Calculated properties

| Formula | Case | Functional | Remark | Result |
|---|---|---|---|---|
| (111)-oriented CoSi2 with a bare surface ending in the atomic planes Si, Co, Si | surface Si atom (bonded to 3 Co and 2 Si, and to C of the adsorbate; 0.1 Å below the adsorbate-free surface's top heavy atom; one of 2 alike) beside intact adsorbed C2H4, adsorbed at an areal density of 0.91/nm² | RPBE ΔSCF on r2SCAN+rVV10 geometries | its lab check passed, but had no case like this | binding energy of the Si 2p3/2 photoemission line (zero at the Fermi level, calibrated using one measured line) 99.21 eV; Si 2p3/2 binding energy shift relative to the substrate peak -0.29 eV |
| gas-phase reaction TaH5 + HF → TaH4F + H2 | - | transition-state theory on ωB97M-V//PBE0-D3(BJ) | not checked against measurements; the reactants first form a complex; the barrier from the reactants' complex may be much higher | base-10 logarithm of the per-molecule reaction rate in s⁻¹ at 300 °C and p(co-reactant) = 100 Pa 6.6; base-10 logarithm of the per-molecule reaction rate in s⁻¹ at 400 °C and p(co-reactant) = 100 Pa 6.1 |
| gaseous (hexafluoroacetylacetonato)(vinyltrimethylsilane)copper (Cu(hfac)(vtms)) | C atom (bonded to H and 2 C), gas phase, single molecule | r2SCAN ΔSCF on r2SCAN+rVV10 geometries | its lab check passed, but lacked some of these elements | C 1s binding energy (referenced to the vacuum level, calibrated to one measured line) 290.72 eV; C 1s BE shift from C with 4 bonded H neighbors in CH4 vapor -0.12 eV; initial-state term of ΔE_B(C 1s) relative to C attached to 4 H in CH4 gas 1.39 eV; screening term in ΔE_B(C 1s) relative to C bound to 4 H in CH4(g) -1.51 eV |
| amorphous InGaZnO4 (cooled at 270 K/ps) | In atom (bonded to 6 O; 2.55 Å from the defect) at an O vacancy (charge +2; the missing O was bonded to 3 In and 1 Zn; nearest metals In at 1.8 Å, Zn at 2.2 Å, In at 2.4 Å, In at 2.6 Å and Zn at 3.3 Å) | r²SCAN | such values missed their lab check, which had only other elements; a learned potential made the glass; includes a lasting rearrangement of the glass | ¹¹⁵In quadrupolar coupling constant C_Q -310 MHz; EFG asymmetry parameter η 0.45 |
| the gas-phase dissociative ionization e⁻ + AlH3(OMe2) → AlH2(OMe2) + H⁺ + 2 e⁻ | - | PBE0-D3(BJ)//ωB97X-D3(BJ) | not checked against measurements | reaction threshold energy from thermochemistry at 0 K 17.16 eV |
| molecular O2 trapped interstitially in an amorphous In/Ga/Zn oxide, In:Ga:Zn = 4:2:3 | at a site beside a void where it rests at charge 0 as a triplet O2 molecule, with O bonded to In at 2.51 Å, In at 2.64 Å, and O bonded to no metal | HISS | a learned potential made the glass; not checked against measurements, and a related check on crystals missed; one site in one model | effective electron–electron correlation energy U 0.70 eV |
| interstitial H in amorphous In-Ga-Zn oxide (In:Ga:Zn = 3:1:1) | 168-atom sample no. 1 | HSE06 (relaxed in HSE06) | a learned potential made the glass; not checked against measurements; the RPA puts such levels lower in energy | (+1/-1) CTL below the CBM (minimum-energy site for each charge, hydridic H only at -1) -1.10 eV; CTL (+1/-1) depth from the CBM, most stable site at each charge -0.63 eV |
| the reaction (CH3)3CNH* → (CH3)3CN* + H* on Mo(110) | - | rev-vdW-DF2 | - | d_TS(N-H), breaking bond 1.27 Å; abs(ν_imag) at the TS, rigid slab 947 cm-1; net Bader charge of the adsorbate at the transition state -0.79 e; zero-point energy correction to the forward activation energy -0.16 eV |